When the removal of CO from gaseous IrF(CO)₂ to leave IrF(CO) is calculated with B2GP-PLYP-D3(BJ)//ωB97X-D3(BJ) (remark: not checked against measurements; includes a large, rough spin-orbit shift), the BDE at 0 K is 2.80 eV.

When the reaction Ta(NH)F5* → TaF5* + NH* on N-terminated ε-TaN(10-11) is calculated with optB88-vdW//rev-vdW-DF2 (remark: this method puts whole depositions too far uphill), the reaction energy at infinite separation of the adsorbed species is -0.61 eV.

When H atom transfer from adsorbed SiH₃Br to the Si-terminated Mo₃Si(110) surface, leaving SiH₂Br* is calculated with optB88-vdW//rev-vdW-DF2 (remark: the same calculation in rev-vdW-DF2 missed its lab check; it probably has a faster way to split; the top lies below the separated reactants or products), the activation energy from the adsorbed reactant is 0.16 eV and the ETS − E(gas-phase reactant) is -1.34 eV.

We ran ωB97X-D3(BJ) on gaseous Mo(CO)2(N2)⁺ (quartet, cation of: dicarbonyl(dinitrogen)molybdenum) (remark: a ground state's spin is unsure) and found that its Hirshfeld atomic charge of Mo is 0.65 e, its minimum Hirshfeld charge on a single CO ligand is 0.08 e, its most positive Hirshfeld charge on a single CO ligand is 0.10 e, its Hirshfeld charge on the dinitrogen ligand is 0.17 e, its Hirshfeld spin population on the Mo atom is 2.68 and its lowest CO ligand spin population (Hirshfeld) is 0.12.

When the gas-phase reaction SiMe3(NHSiMe3) + H2O → SiMe2(NHSiMe3)(OH) + CH4 is calculated with ωB97M-V//PBE0-D3(BJ), the ΔH_298K for the reaction is -111.6 kJ mol⁻¹, the reaction Gibbs energy, ΔrG, at T = 298 K and p = 1 bar is -109 kJ mol⁻¹, the reaction Gibbs energy, ΔrG, at T = 500 K and p = 1 bar is -108 kJ mol⁻¹ and the reaction Gibbs energy, ΔrG, at T = 700 K and p = 1 bar is -106 kJ mol⁻¹.

When an isolated neutral Zn–I atom pair (lowest-lying state found, measured from the free-atom dissociation limit) is calculated with scalar-relativistic ωB97M-V (remark: not checked against measurements), the two-body interaction energy at 2.2 Å separation is -0.778 eV and the two-body interaction energy at 2.4 Å separation is -1.226 eV.

We ran r²SCAN + a Boltzmann size-effect model on AuCd-type MoIr ((011) single crystal, in-plane transport perpendicular to [100], fully diffuse surface scattering (p = 0)) (remark: not checked against measurements; its bulk resistivity comes from a calculation that missed its lab check; the phonons aren't converged) and found that its 295 K resistivity of a square nanowire, 5 nm × 5 nm cross-section is 26.1 micro-ohm cm, its 295 K resistivity of a square nanowire, 10 nm × 10 nm cross-section is 18.6 micro-ohm cm and its 295 K resistivity of a square nanowire, 20 nm × 20 nm cross-section is 14.9 micro-ohm cm.

When the band of the umbrella of SiH3 bonded to Ge (one mode per cell) at the reacting site after the step SiH4(g) → SiH3* + H* (at the two atoms of one dimer (bare Si and bare Ge)) on otherwise hydrogen-saturated 2×1 silicon (001) surface (computational cell 2.4 nm² in area) is calculated with r²SCAN+rVV10 (remark: the product may have lower forms), the harmonic frequency ω is 855 cm⁻¹ and the harmonic vibrational frequency upon H-to-D isotopic substitution is 634 cm⁻¹.

When a phosphorus dopant on a niobium site (PNb) in B-niobia is calculated with r²SCAN with HSE06 band edges (remark: a charge may not be stable; the host's gap is unsure; the carriers probably lie mostly on the host's atoms), the E(0/2−) - E_VBM is 3.93 eV and the E_CBM - E(0/2−) is 0.13 eV.

When an O atom (bonded to 4 In at 2.10 to 2.31 Å) in amorphous In-Ga-Zn oxide (In:Ga:Zn = 4:1:1) (defect-free, quenched sample 2) is calculated with r²SCAN with semicore states (remark: such values missed their lab check; a learned potential made the glass; the sign means little, as η is near 1), the electric quadrupole coupling constant C_Q of the O-17 nucleus is -2.33 MHz.

When a beryllium dopant on an aluminum site (BeAl) in alpha-aluminium oxide (off-centre Be configuration, q = -1, n_def = 1 × 10^20 cm^-3, phonon–electron scattering omitted) is calculated with PBEsol (partly with r²SCAN force constants) + T-matrix and Boltzmann transport (remark: the same calculation in r2SCAN missed its lab check on dopants that give free carriers; the defect's scattering is probably a little low), the average inverse phonon lifetime due to defects at 2 THz is 0.29 ns⁻¹, the average inverse phonon lifetime due to defects at 3 THz is 1.6 ns⁻¹, the average inverse phonon lifetime due to defects at 4 THz is 6.3 ns⁻¹, the average inverse phonon lifetime due to defects at 6 THz is 88 ns⁻¹, the average inverse phonon lifetime due to defects at 8 THz is 67 ns⁻¹ and the average inverse phonon lifetime due to defects at 12 THz is 86 ns⁻¹.

We ran ωB97X-D3(BJ) on gaseous GaCl3(NCMe) (name: (acetonitrile)trichlorogallium) and found that its Hirshfeld atomic charge of Ga is 0.43 e, its net charge on each Cl atom from Hirshfeld population analysis is -0.25 e and its Hirshfeld charge on the acetonitrile ligand is 0.30 e.